Relaxed structures from a DFT study of S on P's site at the In core of the perfect 60° dislocation in InP (F-43m)

They can include metastable forms and reference structures, such as a clean host or a free molecule. Learned potentials proposed many of the starting structures, and made any amorphous part.

The defect in the dipole's cell (In288P287S, net moment 1 μB), relaxed in r2SCAN:
576
Lattice="19.6787 -20.5315 -0.9592 23.5939 20.5315 0.4259 0 0 16.707" pbc="T T T"
P 23.93 -3.853 -0.061
In 19.052 -2.976 -0.067
In 26.34 -2.992 -0.055
P 16.711 -3.882 0.04
P 21.71 -7.259 0.124
P 29.093 -7.184 0.137
In 24.116 -6.411 0.091
P 31.585 -3.554 0.084
P 21.514 -17.532 0.211
In 23.973 -16.656 0.204
P 24.137 -14.089 0.224
In 26.584 -13.255 0.229
P 26.643 -10.668 0.192
In 21.776 -9.818 0.2
In 29.079 -9.799 0.216
In 16.908 -6.42 0.208
In 31.519 -6.212 0.19
P 11.42 -0.63 0.237
In 16.804 -16.682 0.269
P 16.947 -14.129 0.338
In 19.343 -13.242 0.263
P 19.377 -10.686 0.261
In 14.624 -9.847 0.399
P 14.552 -7.319 0.41
In 34.228 -2.898 0.385
P 12.242 -10.708 0.538
In 12.063 -3.082 0.455
In 9.827 -6.611 0.644
P 42.144 -0.467 0.582
P 35.094 -0.448 0.641
In 37.531 0.417 0.592
P 7.411 -7.325 0.77
P 9.802 -4.125 0.802
P 38.001 2.949 0.771
In 5.355 -2.93 0.932
In 33.512 4.111 0.946
In 35.858 7.311 0.891
P 33.423 6.6 1.004
P 6.04 -0.445 1.141
In 1.322 0.466 1.106
In 31.015 10.693 1.114
In 8.573 0.387 1.164
In 31.5 0.807 1.231
P 9.213 2.901 1.194
S 31.039 3.398 1.199
In 28.635 7.381 1.211
P 28.613 9.899 1.226
In 11.796 3.607 1.278
P 11.773 6.254 1.256
P 26.302 6.426 1.32
In 14.188 7.208 1.322
P 14.207 9.825 1.257
P 21.485 9.811 1.346
In 16.644 10.669 1.325
In 23.881 10.693 1.315
P 23.95 13.249 1.347
P 16.725 13.253 1.322
In 26.342 14.157 1.302
P 16.858 2.953 1.446
In 26.445 3.883 1.365
P 19.115 6.387 1.386
In 21.518 7.25 1.378
In 19.17 14.091 1.364
P 19.4 16.654 1.427
P 26.542 16.705 1.394
In 21.858 17.546 1.435
P 14.922 -0.557 1.466
P 24.109 2.958 1.483
In 19.264 3.821 1.479
In 17.263 0.402 1.632
P 22.157 -0.465 1.729
P 29.323 -0.364 1.718
In 24.521 0.422 1.727
P 20.281 -3.852 2.042
In 22.663 -2.991 2.002
P 27.688 -3.785 2.067
In 15.502 -3.005 2.11
In 30.121 -2.839 2.096
P 25.379 -7.238 2.191
In 20.487 -6.403 2.206
In 27.802 -6.365 2.207
P 17.931 -17.571 2.349
In 20.351 -16.659 2.304
P 20.521 -14.101 2.346
In 22.939 -13.23 2.313
P 22.992 -10.664 2.29
P 30.277 -10.723 2.317
In 25.415 -9.813 2.273
P 18.109 -7.279 2.296
P 32.729 -7.16 2.3
In 15.797 -13.242 2.435
In 18.187 -9.826 2.354
In 35.201 -6.39 2.447
P 15.804 -10.703 2.475
In 13.364 -6.478 2.512
P 13.222 -3.958 2.521
P 35.388 -3.814 2.496
In 11.052 -9.903 2.645
In 37.904 -2.997 2.558
In 33.898 0.665 2.649
P 11.016 -7.397 2.714
P 38.577 -0.494 2.696
In 41.024 0.429 2.68
In 6.285 -6.436 2.878
In 8.774 -3.172 2.919
In 36.916 3.906 2.863
P 6.373 -3.903 3.002
P 34.512 3.129 3.007
P 37 6.436 2.961
In 32.259 7.389 3.131
P 2.449 -0.428 3.19
In 4.918 0.465 3.225
P 5.477 2.995 3.25
P 32.218 9.897 3.186
P 9.525 -0.731 3.283
In 7.989 3.798 3.278
P 8.104 6.383 3.282
P 29.856 6.605 3.288
In 10.569 7.187 3.331
In 13.003 10.747 3.329
In 27.438 10.74 3.328
In 13.559 0.257 3.43
P 13.139 2.84 3.389
In 29.84 4.113 3.368
P 15.452 6.368 3.427
In 25.107 7.282 3.416
P 17.862 9.807 3.419
P 25.066 9.832 3.399
In 20.281 10.664 3.435
P 20.363 13.229 3.45
P 27.479 13.274 3.381
In 22.779 14.112 3.444
P 27.615 3.007 3.474
In 15.555 3.781 3.503
P 22.732 6.395 3.472
In 17.874 7.231 3.465
P 23.009 16.668 3.515
In 25.429 17.591 3.495
P 20.518 2.965 3.587
In 22.897 3.84 3.559
P 18.54 -0.46 3.765
P 25.776 -0.456 3.842
In 20.912 0.421 3.781
In 28.109 0.502 3.768
P 23.937 -3.843 4.115
In 19.052 -2.976 4.11
In 26.347 -2.978 4.118
P 16.711 -3.882 4.217
P 21.714 -7.255 4.3
P 29.09 -7.186 4.311
In 24.12 -6.405 4.266
P 31.568 -3.559 4.251
P 21.513 -17.532 4.386
In 16.787 -16.685 4.439
In 23.972 -16.656 4.38
P 24.136 -14.089 4.4
In 26.583 -13.256 4.405
In 19.339 -13.243 4.438
P 19.377 -10.686 4.438
P 26.643 -10.669 4.368
In 21.777 -9.816 4.376
In 29.078 -9.8 4.391
In 16.909 -6.419 4.384
In 31.515 -6.215 4.36
P 11.421 -0.63 4.415
P 16.941 -14.131 4.513
In 14.625 -9.847 4.576
P 14.552 -7.319 4.587
In 12.063 -3.082 4.632
In 34.187 -2.87 4.562
P 12.245 -10.711 4.715
In 37.403 0.433 4.748
In 9.828 -6.612 4.822
P 42.148 -0.471 4.757
P 34.899 -0.365 4.757
P 7.412 -7.325 4.948
P 37.975 2.95 4.936
P 9.803 -4.125 4.979
In 5.356 -2.931 5.11
In 33.455 4.072 5.129
In 35.862 7.306 5.069
P 33.444 6.576 5.192
P 6.042 -0.446 5.317
In 8.573 0.386 5.34
In 1.323 0.466 5.281
P 31.102 3.201 5.326
In 31.017 10.692 5.295
P 9.213 2.9 5.371
P 11.773 6.255 5.432
In 28.647 7.381 5.4
P 14.207 9.826 5.432
P 28.615 9.898 5.406
In 11.796 3.607 5.455
P 26.309 6.426 5.502
In 14.188 7.209 5.498
P 21.486 9.81 5.524
In 16.644 10.67 5.501
In 23.883 10.692 5.495
P 23.951 13.248 5.525
P 16.726 13.253 5.496
In 19.172 14.09 5.54
In 26.343 14.154 5.484
P 14.922 -0.557 5.644
P 16.859 2.953 5.623
In 26.437 3.881 5.572
P 19.116 6.386 5.564
In 21.518 7.248 5.559
P 19.401 16.652 5.602
P 26.543 16.702 5.573
In 21.858 17.542 5.61
P 24.102 2.957 5.664
In 19.266 3.821 5.657
In 17.263 0.402 5.811
P 22.164 -0.464 5.902
P 29.31 -0.427 5.901
In 24.529 0.423 5.893
P 20.283 -3.85 6.219
P 27.679 -3.803 6.243
In 22.665 -2.99 6.178
In 31.407 0.845 6.208
In 15.502 -3.006 6.287
In 30.123 -2.901 6.287
In 25.412 -9.818 6.449
P 25.374 -7.244 6.367
In 20.489 -6.401 6.383
In 27.796 -6.381 6.383
P 17.92 -17.571 6.518
In 20.343 -16.661 6.476
P 20.518 -14.102 6.52
In 22.936 -13.233 6.488
P 22.989 -10.667 6.466
P 30.277 -10.722 6.492
In 18.189 -9.823 6.531
P 18.11 -7.277 6.473
P 32.728 -7.158 6.472
In 15.804 -13.237 6.614
In 35.2 -6.381 6.614
P 15.807 -10.699 6.652
In 13.363 -6.479 6.689
P 13.222 -3.96 6.698
P 35.387 -3.8 6.651
In 37.905 -2.99 6.729
In 11.051 -9.907 6.821
P 38.537 -0.477 6.825
In 40.998 0.43 6.832
P 11.016 -7.401 6.891
In 34.043 0.673 6.965
In 36.943 3.916 7.049
In 6.285 -6.439 7.056
In 8.774 -3.173 7.097
P 37.01 6.444 7.143
P 6.372 -3.905 7.179
P 34.551 3.156 7.194
In 32.258 7.377 7.3
P 2.452 -0.428 7.364
In 4.92 0.465 7.4
P 5.477 2.996 7.426
In 29.918 4.06 7.429
P 32.22 9.888 7.364
P 9.524 -0.732 7.46
In 7.989 3.798 7.454
P 8.103 6.384 7.458
P 29.865 6.567 7.462
In 10.569 7.188 7.507
In 13.004 10.748 7.504
In 27.443 10.73 7.513
In 13.557 0.257 7.606
P 13.139 2.84 7.566
P 15.451 6.368 7.603
In 17.874 7.23 7.642
In 25.113 7.28 7.597
P 17.862 9.806 7.594
P 25.067 9.83 7.579
In 20.281 10.663 7.612
P 20.363 13.228 7.626
P 27.48 13.267 7.561
In 22.779 14.111 7.621
P 27.649 3.01 7.657
In 15.555 3.78 7.679
In 22.899 3.838 7.744
P 22.736 6.393 7.651
P 23.009 16.667 7.691
In 25.429 17.592 7.67
P 20.52 2.964 7.766
P 18.545 -0.458 7.941
P 25.759 -0.474 8.018
In 20.919 0.421 7.958
In 28.076 0.494 7.956
P 23.935 -3.848 8.292
In 19.053 -2.976 8.287
In 26.347 -2.993 8.299
In 24.118 -6.409 8.444
P 16.712 -3.882 8.393
P 31.578 -3.571 8.438
P 26.642 -10.67 8.544
P 21.712 -7.257 8.478
P 29.09 -7.19 8.489
In 31.518 -6.227 8.54
P 21.508 -17.531 8.559
In 16.802 -16.682 8.621
In 23.969 -16.657 8.554
P 24.134 -14.09 8.576
In 26.582 -13.257 8.581
In 19.343 -13.241 8.616
P 19.378 -10.685 8.615
In 21.777 -9.817 8.553
In 29.077 -9.804 8.568
In 16.909 -6.419 8.561
P 11.421 -0.631 8.592
P 16.948 -14.128 8.691
In 34.208 -2.898 8.741
In 14.624 -9.848 8.753
P 14.552 -7.32 8.764
In 12.062 -3.084 8.809
P 12.245 -10.714 8.892
P 42.137 -0.464 8.911
In 37.484 0.431 8.944
In 9.826 -6.615 8.998
P 35.02 -0.423 8.999
P 7.411 -7.332 9.125
P 37.997 2.954 9.124
P 9.802 -4.128 9.156
In 35.857 7.302 9.247
In 5.355 -2.93 9.285
In 33.445 4.057 9.312
In 1.316 0.468 9.448
P 33.441 6.565 9.367
P 6.042 -0.446 9.493
In 8.573 0.387 9.517
P 9.213 2.901 9.547
P 31.088 3.186 9.5
In 31.016 10.685 9.47
In 11.796 3.607 9.631
P 11.773 6.255 9.608
In 28.665 7.342 9.575
P 14.207 9.825 9.607
P 28.621 9.869 9.585
In 26.462 3.873 9.749
P 19.116 6.386 9.74
P 26.315 6.418 9.68
In 14.187 7.209 9.674
In 21.518 7.248 9.734
P 21.485 9.81 9.7
In 16.643 10.671 9.673
In 23.881 10.691 9.672
P 23.95 13.248 9.702
P 16.724 13.256 9.665
In 19.17 14.093 9.713
In 26.341 14.157 9.657
P 26.542 16.705 9.748
P 14.921 -0.558 9.819
P 16.859 2.954 9.8
P 24.118 2.957 9.843
In 19.267 3.821 9.835
P 19.4 16.656 9.772
In 21.858 17.547 9.784
In 17.261 0.402 9.985
P 22.168 -0.464 10.081
P 29.324 -0.427 10.076
In 24.534 0.422 10.079
P 20.283 -3.85 10.395
P 27.68 -3.807 10.424
In 22.665 -2.991 10.356
In 31.442 0.824 10.36
P 25.374 -7.246 10.545
In 15.501 -3.006 10.463
In 30.122 -2.902 10.467
P 22.99 -10.667 10.643
In 25.412 -9.819 10.626
P 18.11 -7.277 10.65
In 20.488 -6.401 10.56
In 27.797 -6.384 10.561
P 17.932 -17.568 10.701
In 20.352 -16.659 10.656
P 20.521 -14.101 10.699
In 22.939 -13.232 10.666
P 30.276 -10.726 10.67
In 18.189 -9.823 10.708
P 32.729 -7.167 10.652
In 15.805 -13.237 10.791
P 15.807 -10.699 10.829
In 35.202 -6.399 10.793
P 35.396 -3.822 10.834
In 13.362 -6.48 10.865
P 13.222 -3.961 10.875
In 37.911 -2.999 10.908
In 11.05 -9.91 10.997
P 38.595 -0.495 11.014
In 41.038 0.431 11.015
P 11.015 -7.403 11.068
In 34.066 0.662 11.133
In 6.284 -6.436 11.229
In 36.942 3.917 11.227
In 8.774 -3.172 11.273
P 37.011 6.443 11.319
P 6.372 -3.903 11.355
P 34.553 3.149 11.377
P 2.447 -0.425 11.534
In 32.257 7.37 11.472
P 32.219 9.882 11.54
P 9.524 -0.731 11.637
In 4.916 0.466 11.574
P 5.475 2.996 11.6
In 7.987 3.797 11.63
In 29.945 4.011 11.641
P 8.102 6.382 11.634
P 29.876 6.529 11.649
P 13.138 2.84 11.742
In 10.568 7.185 11.684
In 13.003 10.741 11.682
In 27.44 10.734 11.674
P 27.479 13.27 11.732
In 13.558 0.257 11.783
P 27.658 2.998 11.845
P 15.45 6.369 11.779
P 22.736 6.393 11.826
In 17.873 7.232 11.817
In 25.114 7.275 11.77
P 17.86 9.808 11.769
P 25.067 9.827 11.754
In 20.279 10.665 11.787
P 20.361 13.231 11.8
In 22.777 14.114 11.795
In 25.428 17.594 11.846
P 20.525 2.966 11.942
In 15.554 3.781 11.856
In 22.907 3.838 11.919
P 23.008 16.671 11.865
P 18.539 -0.46 12.115
In 20.911 0.421 12.129
In 28.108 0.484 12.15
P 25.777 -0.47 12.198
P 23.935 -3.848 12.469
In 19.052 -2.976 12.463
In 26.347 -2.992 12.479
In 24.118 -6.409 12.622
P 16.711 -3.883 12.57
P 31.576 -3.579 12.615
P 21.516 -17.531 12.739
In 23.974 -16.656 12.732
P 26.642 -10.671 12.721
In 21.778 -9.817 12.73
In 29.077 -9.805 12.746
P 21.712 -7.257 12.654
P 29.089 -7.193 12.667
In 16.908 -6.42 12.738
In 31.517 -6.231 12.718
In 16.804 -16.681 12.802
P 24.137 -14.089 12.753
In 26.583 -13.258 12.759
In 19.344 -13.241 12.794
P 19.378 -10.686 12.792
P 11.42 -0.63 12.769
P 16.948 -14.128 12.869
In 14.623 -9.85 12.929
P 14.551 -7.321 12.94
In 34.203 -2.919 12.915
In 12.063 -3.083 12.985
P 12.243 -10.717 13.068
P 35.07 -0.458 13.137
P 42.157 -0.469 13.098
In 37.526 0.428 13.114
In 9.827 -6.612 13.173
P 7.41 -7.325 13.299
P 9.803 -4.125 13.332
P 37.996 2.957 13.304
In 35.857 7.299 13.423
In 5.354 -2.929 13.462
In 33.434 4.047 13.488
P 33.441 6.556 13.541
In 1.33 0.468 13.629
In 31.015 10.693 13.639
P 6.037 -0.444 13.669
In 8.57 0.387 13.693
P 9.211 2.9 13.723
P 31.109 3.113 13.735
In 28.651 7.37 13.722
In 11.794 3.606 13.808
P 11.772 6.254 13.786
P 14.206 9.824 13.787
P 28.616 9.889 13.75
In 23.88 10.695 13.844
P 16.726 13.249 13.847
In 26.341 14.157 13.832
In 26.471 3.864 13.933
P 19.114 6.388 13.916
P 26.315 6.413 13.854
In 14.187 7.208 13.852
In 21.517 7.25 13.908
P 21.484 9.812 13.875
In 16.644 10.667 13.853
P 23.948 13.251 13.877
In 19.171 14.089 13.892
P 26.541 16.706 13.924
P 14.922 -0.556 13.996
P 16.858 2.954 13.976
P 24.122 2.959 14.022
In 19.265 3.822 14.008
P 19.405 16.651 13.952
In 21.862 17.545 13.962
P 22.153 -0.467 14.25
In 17.263 0.402 14.162
In 24.515 0.42 14.238
P 29.345 -0.426 14.266
In 22.663 -2.992 14.532
P 20.281 -3.852 14.572
P 27.679 -3.808 14.601
In 15.502 -3.005 14.64
In 30.121 -2.893 14.64
P 25.373 -7.247 14.722
In 20.487 -6.403 14.737
In 27.795 -6.383 14.739
In 20.355 -16.659 14.834
In 22.94 -13.232 14.843
P 22.99 -10.667 14.82
P 30.276 -10.724 14.848
In 25.412 -9.82 14.803
P 18.108 -7.278 14.826
P 32.728 -7.162 14.833
In 31.434 0.808 14.849
P 17.936 -17.569 14.879
P 20.522 -14.101 14.876
In 18.188 -9.825 14.884
In 15.803 -13.239 14.968
P 15.805 -10.701 15.006
In 13.365 -6.477 15.042
In 35.203 -6.4 14.973
P 35.4 -3.825 15.011
P 13.222 -3.958 15.052
In 37.914 -2.998 15.084
In 11.053 -9.901 15.17
P 11.017 -7.396 15.244
P 38.607 -0.497 15.197
In 41.046 0.43 15.194
In 34.165 0.611 15.272
In 6.284 -6.436 15.406
In 8.774 -3.172 15.449
In 36.938 3.912 15.411
P 6.372 -3.903 15.531
P 34.54 3.126 15.549
P 37.007 6.44 15.498
In 32.257 7.396 15.626
P 2.448 -0.426 15.719
In 29.89 4.124 15.707
P 32.22 9.903 15.713
P 9.524 -0.73 15.813
In 4.917 0.466 15.755
P 5.477 2.996 15.78
In 7.989 3.798 15.808
P 8.103 6.383 15.812
P 29.858 6.613 15.818
P 13.138 2.84 15.919
In 10.568 7.187 15.862
In 25.109 7.283 15.936
P 17.861 9.808 15.949
P 25.065 9.832 15.927
In 13.003 10.745 15.861
In 27.439 10.736 15.851
P 27.479 13.271 15.908
In 13.558 0.257 15.96
P 27.682 2.981 16.03
In 15.554 3.781 16.032
P 15.451 6.368 15.957
P 22.734 6.393 16
In 17.873 7.231 15.995
In 20.28 10.665 15.964
P 20.361 13.231 15.98
In 22.777 14.114 15.974
P 23.007 16.671 16.046
In 25.428 17.593 16.024
P 20.517 2.964 16.116
In 22.896 3.838 16.09
P 18.543 -0.459 16.294
In 20.916 0.421 16.308
In 28.05 0.429 16.299
P 25.716 -0.481 16.365
